Computed values

formula  space group  system  theory  result
cadmium zinc selenide CdZn3Se4  P-4m2  -  r²SCAN with spin–orbit coupling  undoped Seebeck coefficient α at 900 K (scattering rate ∝ DOS) -821 μV/K
InPSe2S2  P1  -  r²SCAN+rVV10  average volume per atom 25.9 Å3/atom
SrSiO3 (strontium metasilicate)  Pm-3m  mobile electrons  r²SCAN with spin–orbit coupling  thermopower S with 1e+18 carriers/cm³ at 900 K -498 μV/K; thermopower S with 1e+19 carriers/cm³ at 900 K -302 μV/K; thermopower S with 1e+20 carriers/cm³ at 900 K -127 μV/K
InVO2(SeO3)2  Pm  -  DFT (r2SCAN)  powder SHG coefficient 8.33 pm/V; largest second-harmonic generation d coefficient for all-parallel polarisations 13.0 pm/V; Miller δ 0.286 pm/V